DFT results

compound	symmetry	system	method	remark	result
rutile TiO2	P42/mnm	Pd on Ti's site, charge -2, spin 1, about D2h symmetry, nucleus: Ti with 6 O at 1.86 to 2.03 Å, 3.53 Å from the atom with the most spin, mean of 4 alike	HSE06 hybrid DFT	hardly checked against measurements for such a metal; much of the isotropic part may be the PAW potential's error; the orbital term is left out, and may be large	principal ⁴⁷Ti hyperfine value (smallest in size) 0.08 MHz; principal ⁴⁷Ti hyperfine value (middle in size) 0.32 MHz; principal ⁴⁷Ti hyperfine value (largest in size) 0.95 MHz; core-polarization part of the isotropic ⁴⁷Ti hyperfine coupling 0.63 MHz
W<sub>2</sub>C	P-31m	Mg impurity, chemical-potential range limited by precipitation of the pure elements or by vacancies forming spontaneously, without other compounds as competing phases	optB86b-vdW on r²SCAN geometries	not checked against measurements	equilibrium activation energy of diffusion as an interstitial, from its most stable site (W-rich) 6.45 eV; equilibrium activation energy of diffusion as an interstitial, from its most stable site (C-rich) 6.53 eV
monoclinic ZrO2	P21/c	Cl on O's site next to interstitial H, charge +1, spin 1/2, on the O site with 3 Zr at a mean 2.09 Å, about C1 symmetry, nucleus: Cl with 3 Zr at 2.44 to 2.64 Å and 4 O at 2.65 to 2.81 Å, part of the defect, 2.44 Å from the atom with the most spin	DD-PBE0 on HSE06 geometries	this charge is never the stable one	quadrupole coupling eQVzz/h of ³⁵Cl 10.6 MHz; net spin on the atom (in its Voronoi cell) 0.021 electrons
amorphous indium-zinc oxide (5:1 In:Zn)	-	O atom (bonded to 3 In; 3.87 Å from the defect) at an O vacancy (charge +2; the missing O was bonded to 3 In; nearest metals In at 2.1 Å, In at 2.1 Å, In at 2.7 Å, Zn at 3.0 Å and In at 3.8 Å)	r2SCAN meta-GGA	such values missed their lab check; a learned potential made the glass	quadrupole coupling C_Q of ¹⁷O 3.40 MHz; field-gradient asymmetry η 0.66